Computed values

We ran PET-OMAD-S (machine-learned potential) on tetragonal HfZrGe (P4/nmm) and found that its heat of formation is -0.7 eV/atom.
When rhombohedral ScAlN2 (R-3m) is calculated with LDA, the heat of formation is -1.9 eV/atom.